DFT results

crystal, symmetry, case, functional, remark, surface energy [J/m^2]
Sr₅SnSe₆ (0 1 0) surface, C2/m, 19.6 Å film, DFT-LDA, doubtful: it includes the strain energy of another functional's geometry, 0.89
ordered CdS₀.₆Se₀.₂Te₀.₂ (1 0 0) surface, Imm2, 4.3 Å film, r²SCAN+SOC, doubtful: it includes the strain energy of another functional's geometry, 0.32
YPd₂Ga (1 0 0) surface, Pnma, 3.6 Å film, r²SCAN+D3(BJ)-ATM, -, 1.57
Co₆Pd (1 0 0) surface, I4/mmm, 3.8 Å film, r2SCAN meta-GGA, -, 2.39
PtNi₂CuAl₄ (1 1 0) surface, P4mm, 6.2 Å film, SG4, doubtful: it includes the strain energy of another functional's geometry, 1.59
ScAl₂ (101̄0) surface, P6₃/mmc, 13.8 Å film, r2SCAN meta-GGA, -, 1.42
RhTeS₂ (112̄0) surface, R3̄m, 3.5 Å film, HSE06 hybrid DFT, doubtful: it includes the strain energy of another functional's geometry, 0.56
TaNb₂Mn₃ (1 1 0) surface, P4/mmm, 4.3 Å film, DFT (PBEsol), -, 2.79
Hf3In4, P4/mbm, "(110) surface, 14.3 Å film", r²SCAN+SOC, doubtful: it includes the strain energy of another functional's geometry, 1.13
KTaO₃ (112̄0) surface, R3̄, 10.9 Å film, r²SCAN+rVV10, -, 0.76
Nb₂Si (1 0 1) surface, I4/mcm, 3.9 Å film, r2SCAN meta-GGA, -, 2.34
La₄CSe₃ (1 1 0) surface, P2/c, 10.7 Å film, r²SCAN+D3(BJ), doubtful: it includes the strain energy of another functional's geometry, 0.99
AgAl8, I4/mmm, "(100) surface, 12.8 Å film", PET-OMAD-S (machine-learned potential), -, 1.09
MgNi₂Ga (1 1 0) surface, P4/mmm, 6.2 Å film, MS-PBEl, doubtful: it includes the strain energy of another functional's geometry, 1.29
TiMoCu (1 0 0) surface, P4/nmm, 4.7 Å film, r²SCAN+D3(BJ), -, 3.15
CrPtNi₃ (1 0 0) surface, C2/m, 6.3 Å film, HSE06 hybrid DFT, doubtful: it includes the strain energy of another functional's geometry, 1.93
MgLaCu₂ (101̄0) surface, P6₃/mmc, 4.0 Å film, SevenNet-0 (machine-learned potential), -, 1.11
Sc₄Ru₃Si (1 1 0) surface, P4/mmm, 6.9 Å film, optB88-vdW, doubtful: it includes the strain energy of another functional's geometry, 1.91
Pt4In, I4/m, "(100) surface, 12.5 Å film", DFT-LDA, doubtful: it includes the strain energy of another functional's geometry, 1.95
La₃PdGa₃Ge₂ (101̄0) surface, P6̄2m, 6.3 Å film, HSE06 hybrid DFT, doubtful: it includes the strain energy of another functional's geometry, 0.89
SnHgS₂ (0 1 0) surface, P1̄, 10.4 Å film, r²SCAN+SOC, doubtful: it includes the strain energy of another functional's geometry, 0.43
CsLiMgS₂ (1 0 0) surface, I4̄m2, 4.2 Å film, HSEsol, doubtful: it includes the strain energy of another functional's geometry, 0.44
ScTiNi2, P4/mmm, "(110) surface, 4.3 Å film", HSE06 hybrid DFT, doubtful: it includes the strain energy of another functional's geometry, 1.45
Cr₂Fe (0 1 0) surface, Fmmm, 9.7 Å film, DFT (PBEsol), -, 3.32